Calculated properties

With MACE-MPA-0 (machine-learned potential), we obtain for Mg3Zn2CdTe6 (P31m, trigonal) a volume of 33.4 Å³ per atom.